Calculations on C on O's site next to Nb on Hf's site in monoclinic HfO2 (P21/c) (charge -2, spin 1/2, on the O site with 4 Hf at a mean 2.20 Å, about C1 symmetry, nucleus: Hf with 6 O at 2.08 to 2.29 Å and 1 C at 2.17 Å, 3.88 Å from the atom with the most spin) with r2SCAN on HSE06 geometries yield an atomic spin population (Voronoi partitioning) of 0.019 electrons.